DFT (PBEsol) predicts that V2Fe in P-3m1, trigonal (at 7.5 GPa) has a frequency of the lowest Γ-point optical mode (negative values denote imaginary frequencies) of 250.7 cm-1.

r2SCAN meta-GGA gives MgPb3S4 in P3m1 an effective mass of electrons of 0.55 m_0.